Ga2PSb (space group Pmn21), (110) surface, 10.7 Å film; MS2; EA 3.96 eV
ZrO2, (001) film, about 8 Å thick, with S for the outermost O; SCAN; EA 5.18 eV
(001)-oriented monoclinic ordered Si₀.₅Ge₀.₅ surface (space group C2/c), H-terminated 5.6 Å slab; LDA; EA 3.26 eV
(001)-oriented monoclinic Si surface (space group C2/m), H-terminated 20.4 Å slab; PBEsol; EA 4.13 eV